Calculated properties

Q: What does DFT-HSE06 give for the (11-20) surface plane of ZnSe (zinc selenide) (space group R3m, #160) (slab thickness = 4.0 Å)?
A: The E_vac − E_CBM is 2.90 eV.
In experiments on ZnSe (F-43m), the electron affinity is 4.06 eV.

Task: estimate the DFT (LDA) result for a thin film exposing the (100) face of InAlO3 (indium aluminum oxide) (~10 Å thick, indexed on the ordered crystal's axes).
Answer: E_vac − E_CBM 5.41 eV

Q: What does SCAN+rVV10 give for a thin film exposing the (001) face of MgZrN2 (magnesium zirconium nitride) (approximately 11 Å in thickness, {11-20}-oriented in the parent hexagonal frame, calcium in place of the outermost magnesium)?
A: The E_vac − E_CBM is 1.60 eV.

Q: What does r2SCAN+SOC give for a 2D form of Hf3TiS8 (hafnium titanium sulfide) (space group R-3m, #166) (number of layers: 3)?
A: The E_vac − E_CBM is 5.59 eV.

Task: estimate the mBEEF result for the (010) surface of In2TeMoO8 (space group Cmmm) (6.9 Å film).
Answer: E_vac − E_CBM 4.89 eV

Q: What does HISS give for a (100)-oriented ScAlO3 perovskite surface (slab thickness = 7.8 Å)?
A: The E_vac − E_CBM is 2.49 eV.

Q: What does mTASK give for a 2D form of In2S3 (indium sulfide) (space group Cm, #8) (number of layers: 1) (remark: doubtful)?
A: The E_vac − E_CBM is 4.42 eV.

Task: estimate the vdW-DF-cx result for a 2D form of 4H-CdBr2 (number of layers: 1).
Answer: E_vac − E_CBM 4.07 eV

Q: What does MS0 give for a (100)-oriented KAg2PSe4 surface (space group I-42m, #121) (slab thickness = 10.3 Å)?
A: The E_vac − E_CBM is 3.39 eV.

Q: What does DFT-HSE06 give for a (100)-oriented orthorhombic YNiO3 perovskite surface (slab thickness = 8.2 Å)?
A: The E_vac − E_CBM is 5.49 eV.

Q: What does HISS give for a sheet of Ge2STe (space group Pmc21) (1 layer)?
A: The E_vac − E_CBM is 3.23 eV.

Q: What does DFT-HSE06 give for the (001) surface plane of K2TlVSe4 (potassium thallium vanadium selenide) (space group I-42m, #121) (slab thickness = 7.6 Å)?
A: The E_vac − E_CBM is 3.54 eV.

Task: estimate the DFT-HSE06 result for the (010) surface of Cs2Li3Br5 (space group C2/m) (4.3 Å film).
Answer: E_vac − E_CBM 1.64 eV

Task: estimate the mBEEF result for the (11-20) surface plane of AlNbC2 (aluminum niobium carbide) (space group R-3m, #166) (slab thickness = 6.2 Å).
Answer: E_vac − E_CBM 4.32 eV

Q: What does vdW-DF-cx give for a sheet of MnSn2O2Cl2 (space group C2/m) (1 layer) (remark: not the ground state)?
A: The E_vac − E_CBM is 3.59 eV.

Q: What does DFT-PBEsol give for a (010)-oriented Cd2P3I surface (space group C2/c, #15) (slab thickness = 13.9 Å)?
A: The E_vac − E_CBM is 4.33 eV.